| Crystal | Space group | Method | Mean Bader basin volume V_Bader of Sc [Å^3] | Mean Bader basin volume V_Bader of Mg [Å^3] | Mean Bader basin volume V_Bader of Rh [Å^3] | Mean Bader basin volume V_Bader of In [Å^3] |
|---|---|---|---|---|---|---|
| ScMgRhIn3 | Pmma | r2SCAN | 13.9 | 6.2 | 24.0 | 26.6 |